monoclinic Ca3Mn6S2I16 in Cm, monoclinic (intermediate pair configuration) was studied in LDA (remark: doubtful: it includes the strain energy of another functional's geometry), where its pair association energy (negative favors association) equals 0.041 eV. Within HSE, Hf2Sn2Ge4SO15 in Cm (close pair) (remark: doubtful: it includes the strain energy of another functional's geometry) is found to have a pair association energy (negative favors association) of -1.021 eV. trigonal Hf2W10Mo9C21 in P3, trigonal (intermediate pair configuration) was studied in PET-MAD-S 1.6 (machine-learned potential), where its pair association energy (negative favors association) equals 0.318 eV. trigonal Ta9MoNb2C6 in P3m1, trigonal (intermediate pair configuration) was studied in GGA-PBEsol (remark: doubtful: the reference from which the result counts may be unsound), where its pair association energy (negative favors association) equals -0.082 eV. Within EAM (force field), cubic Ti8FeCo7 in Fd-3m, cubic (two solute atoms far from each other) is found to have a pair association energy (negative favors association) of 0.001 eV. Within r2SCAN+D3(BJ), triclinic In5Al2SiSb6 in P1, triclinic (two solute atoms far from each other) (remark: doubtful: the reference from which the result counts may be unsound) is found to have a pair association energy (negative favors association) of 0.122 eV. monoclinic Mg4NiB15 in Cm, monoclinic (near configuration) was studied in r2SCAN+rVV10 (remark: doubtful: the reference from which the result counts may be unsound), where its pair association energy (negative favors association) equals -0.982 eV. monoclinic Li12Cu3Se2Br13 in Cm, monoclinic (two solute atoms far from each other) was studied in r2SCAN+D3(BJ) (remark: doubtful: it includes the strain energy of another functional's geometry), where its pair association energy (negative favors association) equals 1.990 eV. monoclinic Zr6Si2O15F in Cm, monoclinic (two solute atoms far from each other) was studied in r²SCAN (remark: doubtful: the reference from which the result counts may be unsound), where its pair association energy (negative favors association) equals -0.946 eV. triclinic Bi6S11I in P1, triclinic (intermediate pair configuration) was studied in r2SCAN+D3(BJ), where its pair association energy (negative favors association) equals -1.016 eV. cubic Ir8Al7Co in Fd-3m, cubic (two solute atoms far from each other) was studied in r2SCAN+rVV10 (remark: doubtful), where its pair association energy (negative favors association) equals 0.383 eV. rhombohedral In2CdGa5Se6S2 in R3m, rhombohedral (near configuration) was studied in r2SCAN+D3(BJ) (remark: doubtful: the reference from which the result counts may be unsound), where its pair association energy (negative favors association) equals -0.724 eV. triclinic Li2Ga22Ge3 in P1, triclinic (intermediate pair configuration) was studied in GGA-PBEsol (remark: doubtful: the cells may differ in a second way, such as a distortion that only some of them made, so their differences needn't come from the stated change), where its pair association energy (negative favors association) equals -0.845 eV. LaMo11Ir4 in P1 (far pair) was studied in r2SCAN+SOC (remark: doubtful: it includes the strain energy of another functional's geometry), where its pair association energy (negative favors association) equals -0.639 eV. Within SOGGA, triclinic Ga3Al2B10P15 in P1, triclinic (near configuration) (remark: doubtful: the reference from which the result counts may be unsound) is found to have a pair association energy (negative favors association) of 0.182 eV. Within r²SCAN, monoclinic Mo10B5C in P2, monoclinic (near configuration) (remark: doubtful: the cell, or its vacuum, may be too small for this result) is found to have a pair association energy (negative favors association) of -0.380 eV. monoclinic Ti4TaW13 in Cm, monoclinic (two solute atoms far from each other) was studied in r²SCAN (remark: doubtful: the reference from which the result counts may be unsound), where its pair association energy (negative favors association) equals 0.048 eV. Within MACE-MPA-0+D3(BJ) (machine-learned potential), triclinic LiHg11Se6Te6 in P1, triclinic (intermediate pair configuration) is found to have a pair association energy (negative favors association) of 0.448 eV. Within HSE, HfW2MoSi7As in Amm2 (close pair) (remark: doubtful: it includes the strain energy of another functional's geometry) is found to have a pair association energy (negative favors association) of 0.040 eV. Rb2K4Tl2SeCl7 in C2/m (close pair) was studied in MACE-MPA-0 (machine-learned potential), where its pair association energy (negative favors association) equals 0.527 eV. Mn6Co6WGe5 in P-62m (middle pair) was studied in HISS (remark: doubtful: it includes the strain energy of another functional's geometry), where its pair association energy (negative favors association) equals 0.515 eV. Within r2SCAN+SOC, monoclinic Nb7ReRh8 in C2/m, monoclinic (two solute atoms far from each other) (remark: doubtful: it includes the strain energy of another functional's geometry) is found to have a pair association energy (negative favors association) of 0.295 eV. Within rVV10, trigonal Sn3Bi12S19Cl2 in P31m, trigonal (two solute atoms far from each other) (remark: doubtful) is found to have a pair association energy (negative favors association) of 0.243 eV. Within HISS, Sr2NiPt5Ga8 in I4/mmm (close pair) (remark: doubtful: it includes the strain energy of another functional's geometry) is found to have a pair association energy (negative favors association) of 0.148 eV. Within PET-MAD-S 1.6+D3(BJ) (machine-learned potential), triclinic Mg2Cd4Hg2AsTe7 in P1, triclinic (two solute atoms far from each other) is found to have a pair association energy (negative favors association) of 0.261 eV. Within MACE-MPA-0 (machine-learned potential), triclinic Hf2Zr16Zn3N3 in P1, triclinic (near configuration) is found to have a pair association energy (negative favors association) of -0.042 eV. Within CHGNet 0.3.0 (machine-learned potential), trigonal ScTi7In2C4P2 in P3m1, trigonal (intermediate pair configuration) (remark: doubtful: the cell, or its vacuum, may be too small for this result) is found to have a pair association energy (negative favors association) of 0.237 eV. Within r²SCAN, Au4MgIn7 in Fd-3m (far pair) (remark: doubtful) is found to have a pair association energy (negative favors association) of 0.104 eV. Within GGA-PBEsol, monoclinic Ba7ZrCa4Au4 in Cm, monoclinic (intermediate pair configuration) (remark: doubtful: the reference from which the result counts may be unsound) is found to have a pair association energy (negative favors association) of 0.062 eV. Within SOGGA11, triclinic Cd6SnSi5P9As3 in P1, triclinic (intermediate pair configuration) (remark: doubtful: it includes the strain energy of another functional's geometry) is found to have a pair association energy (negative favors association) of -0.071 eV. Within r2SCAN+rVV10, triclinic Hg6Zn3TeS5Se3 in P1, triclinic (intermediate pair configuration) (remark: doubtful: the reference from which the result counts may be unsound) is found to have a pair association energy (negative favors association) of -0.046 eV. triclinic Mo4MgAl19 in P1, triclinic (intermediate pair configuration) was studied in HSE (remark: doubtful: it includes the strain energy of another functional's geometry), where its pair association energy (negative favors association) equals 0.195 eV.